compound & method & result \\
\hline
MoCp adsorbed on Si-terminated tetragonal MoSi2(112) & rev-vdW-DF2 & shortest Mo-Si distance (adsorbate Mo, surface Si) 2.53 Å; shortest Mo_ads–Mo_surf distance 3.27 Å; longest Mo–C bond in the adsorbed species 2.33 Å; d_C–C of the adsorbed species 1.43 Å \\
MoOI$_{2}$ on Si-terminated Mo$_{5}$Si$_{3}$(110) & rev-vdW-DF2 & shortest Mo-Si distance (adsorbate Mo, surface Si) 2.45 Å; shortest Mo_ads–Mo_surf distance 2.83 Å; shortest I-Mo distance (adsorbate I, surface Mo) 2.81 Å; shortest O-Si distance (adsorbate O, surface Si) 1.67 Å; longest Mo–I bond in the adsorbed species 2.93 Å; Mo–O bond distance in the adsorbate 1.98 Å \\
Mo(CH3C(CH2)(CH3)N)((CH3)3CN) adsorbed on Si-terminated Mo3Si(110) & rev-vdW-DF2 & shortest Mo-Si distance (adsorbate Mo, surface Si) 2.50 Å; shortest Mo_ads–Mo_surf distance 2.75 Å; shortest C-Si distance (adsorbate C, surface Si) 1.98 Å; shortest C-Mo distance (adsorbate C, surface Mo) 2.54 Å; shortest H-Mo distance (adsorbate H, surface Mo) 2.04 Å; shortest N-Si distance (adsorbate N, surface Si) 1.84 Å \\